Computed values

| crystal | symmetry | case | method | remark | result |
|---|---|---|---|---|---|
| amorphous indium-zinc oxide (1:5 In:Zn) | - | Zn atom (with a share of the trapped electrons; neighbours O at 1.95 and 1.97 Å; nearest metal Zn at 2.36 Å; 2.09 Å from the defect) at an O vacancy (charge 0; the missing O was bonded to 1 In and 3 Zn; nearest metals Zn at 1.6 Å, Zn at 2.1 Å, Zn at 2.3 Å, In at 2.6 Å and Zn at 3.3 Å) | LAK ΔSCF on r2SCAN geometries | not checked against measurements; a learned potential made the glass | Zn 2p core-level binding energy shift relative to the Zn average in the defect-free film 0.52 eV |
| amorphous Al2O3 on amorphous InGaZnO4 | - | Al atom (bonded to 5 O at 1.75 to 2.06 Å; 2.1 Å from the defect's centre; 5.1 Å into the amorphous Al2O3 from the interface) at an O vacancy (charge +2; 4.3 Å into the amorphous Al2O3 from the interface) in a stack | r2SCAN ΔSCF on HSE06 geometries | atoms' shifts narrowly missed their lab check; one small model of the interface; includes a wider rearrangement of the stack; the frozen core made Al's shifts 12% off in test molecules | Al 2p core-level shift relative to the same atom in the defect-free structure 1.00 eV |
| wurtzite GaN | P63mc | Mn on Ga's site next to interstitial H, charge 0, spin 5/2, about C3v symmetry, nucleus: Mn with 1 H at 1.90 Å and 4 N at 2.00 to 2.46 Å, part of the defect and with the most spin | DD-PBE0 on HSE06 geometries | - | spin-up minus spin-down electron count in the atom's Voronoi cell 4.364 electrons |
| single F-for-O substitution in an amorphous oxide with cation composition In:Ga:Zn = 2:1:1 | - | on a threefold-coordinated O site with Ga (1.86, 1.90 Å) and In (2.05 Å) neighbors in the pristine host | HSE06 hybrid DFT | a learned potential made the glass; not checked against measurements; one site in one model; one of its charges may have a lower form; includes a lasting rearrangement of the glass | transition level ε(1+/1-) measured down from the CBM -0.30 eV |
| gas-phase reaction Hf(CH3O)(MeCp)2(CH3) + cyclo[OSiH2OSiH2OSiH2] → Hf(OSiH2OSiH2OSiH2(cyclo[C(CH3)CHCHCHCH]))(CH3O)(MeCp)(CH3) | - | second reactant: a molecular model of a siloxane ring of three Si; surface modeled: silica | r2SCAN-D4//ωB97X-D3(BJ) | not checked against measurements; a far lower saddle may exist | enthalpy of activation at 298 K (singlet pathway, from separated reactants) 150.7 kJ mol⁻¹ |
| Zn2SnO4 (P4122):Ce_Sn 12.5%, 1.5×10²¹ cm⁻³ | - | periodic dopants in the neutral charge state, lattice vectors of the r2SCAN-relaxed undoped host, spin-orbit effects omitted | TASK on r2SCAN geometries | the same calculation in HSE06 missed its lab check; other states lie between the host-like edges | calculated doping-induced change in the separation of the host-like conduction and valence band edges 0.190 eV |
| amorphous mixed oxide of indium, gallium and zinc in the atomic proportions 1:4:1 | - | O atom (bonded to 3 Ga; 3.91 Å from the defect) at an O vacancy (charge +2; the missing O was bonded to 1 In and 2 Ga; nearest metals In at 1.8 Å, Ga at 2.2 Å, Ga at 2.5 Å, In at 3.2 Å and Ga at 3.5 Å) | LAK on r2SCAN geometries | such values missed their lab check; a learned potential made the glass; includes a lasting rearrangement of the glass | C_Q(¹⁷O) 4.55 MHz |
| alpha-aluminium oxide | R-3c, No. 167 | Cl_O-Zn_Al associate, charge +1, spin 1/2, about C1 symmetry, nucleus: O with 3 Al at 1.87 to 2.03 Å, with the most spin | DD-PBE0 on HSE06 geometries | - | ¹⁷O isotropic hyperfine coupling constant -59.1 MHz; uniaxial hyperfine constant b of the oxygen-17 nucleus (A∥ = a + 2b) -122 MHz; ¹⁷O quadrupole coupling constant -12.9 MHz; spin-up minus spin-down electron count in the atom's Voronoi cell 0.783 electrons |
| c-indium sesquioxide | - | Si_In-O_i associate, charge +2, C1 symmetry, local vibrational mode: the highest of 5, mainly a stretch of O-O | r2SCAN meta-GGA | its lab check passed, but had no case like this | harmonic wavenumber 984 cm^-1; ¹⁸O-labelled mode wavenumber in the harmonic approximation (label replacing the ¹⁶O of the defect) 955 cm^-1; ω_harm (¹⁶O → ¹⁸O at an O 1.37 Å from the defect O) 959 cm^-1 |
| half-SH, half-H terminated Ge(100)-(2×1) surface (one of each per dimer, every SH on the same side of the row) | - | etch step (*Ge)2(*GeH)Ge(SH) + HBr(g) → (*Ge)2GeBr(SH) + *GeH2 (HBr breaking the Ge-Ge dimer bond), initial geometry of the site Ge: Ge–S 2.26 Å, Ge–Ge 2.45, 2.46 and 2.50 Å, 1.28 nm² in-plane cell | rev-vdW-DF2//r2SCAN+rVV10 | r2SCAN+rVV10 missed its lab check on barriers; a lower path may exist | forward activation barrier starting from the adsorbed reactant 1.14 eV; transition-state energy relative to the separated reactants 0.80 eV; reverse reaction barrier 0.81 eV |
| monoclinic zirconium oxide | - | C_O-Mg_Zr associate, net charge +1, electron spin 1/2, host O site with 3 bonds to Zr averaging 2.09 Å, symmetry close to C1 | DD-PBE0 on HSE06 geometries | this charge is never the stable one | net spin magnetization summed over all C sites 0.53 electrons; net spin magnetization summed over all Mg sites 0.08 electrons; net spin magnetization summed over all O sites 0.25 electrons; net spin magnetization summed over all Zr sites 0.14 electrons |
| hafnon (hafnium orthosilicate) | - | Ti_Hf-Vac_Hf associate, charge 0, atom: Ti with 7 O at 1.84 to 2.18 Å, part of the defect | PBEsol ΔSCF on r2SCAN geometries | such values missed their lab check, which had only other elements | Ti 2p core-level shift with respect to Ti_Hf in the 0 charge state -0.26 eV |
| copper | Fm-3m, No. 225 | Ga solute atom at the (111) surface, Ga dopant occupying a step-edge Cu lattice site, one dopant per 7.6 Å step length, non-reconstructed (332) vicinal slab, 11.7 Å terraces, close-packed B-step with a triangular microfacet | DFT (PBEsol) | converged only to about 0.04 eV | work-function shift Δφ with respect to the clean surface 0.03 eV |
| Si–H oxidation in Si(SiH3)2(OH)–H (Si cluster model) by H2SO5(aq) | - | 3 more explicit waters, c(etchant) = 1 mol/L, etchant preassembled, oxidation in multiple steps | ωB97M-V/C-PCM//B3LYP-D4 | this method missed its lab check | relative Gibbs energy of the pre-reactive complex (25 °C, separated reactants as zero) 17.9 kJ mol⁻¹; Gibbs energy change at 25 °C on going from the separated reactants to transition state 1 (Si-O formation accompanied by 2 H transfers) 67.3 kJ mol⁻¹; ΔGIM relative to the sum of the isolated reactants (adduct intermediate, T = 25 °C) 39.1 kJ mol⁻¹; free energy of the second transition state with respect to the isolated reactants, H–O bond making, Si–H bond breaking, O–O bond breaking and 2 H transfers, 25 °C 119.5 kJ mol⁻¹; ΔGPC relative to isolated reactants (T = 25 °C) -430.5 kJ mol⁻¹ |
| α-quartz germanium oxide | - | interstitial Pt diffusion, path: the lowest for long-range travel along one line, charge +2 | DFT (PBEsol) | not checked against measurements | E_mig 1.08 eV |
| I adsorbed on clean Ir(100), coverage 13.6 nm⁻² | - | removal of one surface atom as IrI4(g), 1.18 nm^2 surface supercell | RPBE//r2SCAN+rVV10 | not checked against measurements; a rebuilt layer, which a real surface needn't reach; an upper bound | removal energy at the easiest site found, with any ligands taken from the surface -0.72 eV |
| Mn at the coincidence boundary between Rh (111) and TiN (001) | - | interfacial solute density of one atom per 1.00 nm², 16:11 surface cells in coincidence at 4.3°, TiN side strained by 2.4% and -0.8% | r2SCAN meta-GGA | not checked against measurements; an idealized interface, with no sites tried inside the TiN | segregation energy at the most stable site, relative to a substitutional site in bulk Rh (negative = favorable segregation) -0.12 eV |
| hydroxylated monoclinic HfO2(-111), with 2.3 terminal OH and 2.3 bridging OH per nm² | - | Sn atom (bonded to 4 Cl, and to O of the surface) of intact adsorbed SnCl4, coverage 0.76 per nm² | PBEsol ΔSCF on r2SCAN+rVV10 geometries | its lab check passed, but had no case like this; its calibration, in a metal, may not carry over; a bond of the surface opens | Sn 3d5/2 binding energy (referenced to the vacuum level of the adsorbate-free surface, calibrated to one measured line) 492.69 eV |
| rupture of the Ga-N linkage in the Ga(NH2)2(NH3)-NHGa(NH2)2(NH3) cluster (a model of GaN) by H2O2 with its O-O bond intact, in water | - | 3 additional explicit H₂O, etchant at 1 mol L⁻¹, path starting with binding of the new group at the metal center | ωB97M-V/SMD//B3LYP-D4 | this method missed its lab check; the metal has fewer neighbors than in many solids, so may react far more easily than its film; the metal may hold too few waters; ωB97M-V's barriers on metals are below measured ones; forms with a further bridge, which can be much lower, were left out | effective activation Gibbs energy at 25 °C (maximum rise above the lowest preceding minimum, reactants included) 45.0 kJ mol⁻¹; log10(k_Eyring/s⁻¹) per bond at 25 °C with 1 mol/L etchant 4.9 |
| I adsorbed on clean Rh(100), coverage 10.5 nm⁻² | - | reaction I(g) → I(surface), 1.15 nm^2 surface supercell | r2SCAN+rVV10 | this method missed its lab check; a rebuilt layer, which a real surface needn't reach; its electronic state is in doubt; r2SCAN+rVV10's magnetism here may be an artefact | mean reaction energy between zero coverage and this coverage -2.85 eV |
| tungsten | Im-3m, No. 229 | Pd randomly substituted for W, defect-to-lattice-site ratio 12.0:100 | DFT (PBEsol) | - | root mean square deviation (RMSD) of atomic positions from the lattice sites 0.06 Å; largest principal lattice strain in any cell vs. the perfect crystal at the same volume (±2 points) 0.3 % |
| Zr | P63/mmc | dissolved Ge | RPBE on r2SCAN geometries | the same calculation in r2SCAN missed its lab check on differences between solutes | equilibrium activation energy for diffusion by the vacancy mechanism, relative to its most stable site 2.83 eV |
| polar orthorhombic (Pca21) ZrO2 with Lu on 6.25% of the cation sites and compensating vacancies on 1.56% of the O sites | - | (111) film at -2% biaxial strain, one quasi-random Zr30Lu2O63 cell, uniform polarization reversal with oxygen crossing the cation planes, through Pbcm | DFT-LDA | not checked against measurements | polarization switching barrier 120.2 meV per formula unit; energy offset of the reversed-polarization state from the starting state, without dopant migration 6.4 meV per formula unit; Ps along c (ΔP/2) 67.0 μC/cm² |
| amorphous mixed oxide of indium, gallium and zinc in the atomic proportions 2:1:3 | - | O atom (bonded to 2 In, 1 Ga and 1 Zn; 2.53 Å from the defect) at interstitial H (charge -1; as a hydroxyl; nearest metals Ga at 2.3 Å, In at 2.7 Å, Zn at 2.7 Å, In at 2.9 Å and In at 3.0 Å) | HSE06 on r2SCAN geometries | such values missed their lab check; a learned potential made the glass; the structure isn't a minimum in HSE06; it may ionize in a larger cell; metals trap two of the electrons, and in HSE06 such forms are almost never as stable as charge +1 | C_Q(¹⁷O) 2.65 MHz |
| Zn_Si near the a-SiO2/a-InGaZnO4 interface | - | 1.1 Å into the amorphous SiO2 from interface 1, at a site bonded to 4 O, Fermi level at the VBM of amorphous InGaZnO4, against hcp Zn and Si | HSE06 hybrid DFT | one site in one model; not converged with the cell's size; a hybrid's energy for a metal is a doubtful reference; not checked against measurements | E_form(q = +2) 6.90 eV; E_form(q = +1) 6.96 eV |
| tetragonal ZrO2:Si,Sn (P42/nmc, 3.12% Si and 3.12% Sn relative to all cations) | - | relaxed lattice parameters and positions (zero stress), one Zr30SiSnO64 SQS, no configurational averaging | r2SCAN+rVV10 | - | ECN(Si) 4.0; average bond length of Si 1.675 Å; ECN(Zr) 6.5; average bond length of Zr 2.144 Å; ECN(Sn) 5.7; average bond length of Sn 2.068 Å |
| β-Si3N4(10-10) slab capped with 4.5 NH2/nm² and 4.5 NH/nm² | - | etch step (*N)3SiF + HF(g) + H2O(g) → (*N)2SiF2 + *NH + H2O(g) (HF breaking the Si-N back bond, with H2O as the proton's relay), supercell cross-section 1.32 nm² | HSE06-D3(BJ)//r2SCAN+rVV10 | not checked against measurements | E(separated products) − E(separated reactants) -0.27 eV; reaction energy from separated reactants to separated products at the most favorable site found -0.49 eV |
| melt-quenched amorphous InGaZnO4 (quench rate 270 K/ps) | - | 12 O atoms (those within 4 Å of the defect) at an O vacancy (charge +2; the missing O was bonded to 1 In, 1 Ga and 1 Zn; nearest metals Zn at 1.9 Å, In at 2.2 Å, Zn at 2.5 Å, Ga at 3.1 Å and Zn at 3.4 Å) | r2SCAN meta-GGA | not checked against measurements; a learned potential made the glass; includes a lasting rearrangement of the glass; without the cell's charged background, about 0.2 eV higher per unit of positive charge | initial-state ⟨EB(defect) − EB(no defect)⟩ for the O 1s level of the same atoms 0.26 eV |
| surface reaction SiCl2(CH3)2_ads → SiCl2CH3_ads + CH3_ads over Ni(111) | - | - | harmonic transition-state theory on r2SCAN+rVV10//rev-vdW-DF2 | the same calculation in rev-vdW-DF2 missed its lab check on barriers; only an estimate, as no saddle converged; further bonds break past the saddle | log10(kf/s⁻¹) at 200 °C 9.5; log10(kf/s⁻¹) at 300 °C 9.9; log10(kf/s⁻¹) at 400 °C 10.1; base-10 logarithm of the per-site reverse rate constant in s⁻¹ at 300 °C and unit coverages 2.3; common logarithm of the reaction probability per molecule striking the surface from the gas at 300 °C -0.9 |
| HfF4(100) with one added HfF4 unit | - | reaction Hf* + 4 F* + CH3OH(g) → HfF3(OCH3)(g) + HF(g) at the added Hf atom (originally bonded to 6 F), 1.52 nm² cell | RPBE//r2SCAN+rVV10 | r2SCAN+rVV10 missed its lab check on which materials etch | overall reaction energy per removed atom 0.29 eV |
| gold | Fm-3m, No. 225 | freestanding 5 nm thick membrane with (111) surface orientation, made, 21 atomic layers thick, [1-21] transport direction, T = 300 K | RPBE on rescaled r2SCAN geometries | not checked against measurements | ballistic conductance normalised to width 52.5 G₀/nm; ballistic conductance per unit area 0.799 ×10¹⁵ S/m²; (G_bal/A)/(G_bal/A)_bulk 0.956; σ/σ_bulk (same constant τ) 0.948 |
| amorphous indium-gallium oxide (1:5 In:Ga) | - | Ga atom (neighbours O at 1.84, 1.88, 1.94, 1.95 and 2.30 Å; nearest metal Ga at 2.81 Å; 4.32 Å from the defect) at an O vacancy with one H 3.0 Å away (charge 0; as H on metal; the missing O was bonded to 3 Ga; the metals nearest to the vacant site are Ga at 1.6 Å, Ga at 1.8 Å, Ga at 2.2 Å, Ga at 3.5 Å and Ga at 3.5 Å) | HSE06 on r2SCAN geometries | not checked against measurements; a learned potential made the glass; this method's Ga and In couplings were 30 to 70% too small in two measured radicals; the isotropic part lacks core polarization; this form is never the stable one in HSE06 | a_iso for ⁶⁹Ga 62.3 MHz; principal ⁶⁹Ga hyperfine coupling constant of smallest magnitude 59.9 MHz; ⁶⁹Ga hyperfine tensor eigenvalue of second-largest magnitude 60.4 MHz; gallium-69 principal hyperfine parameter A of largest magnitude 66.6 MHz |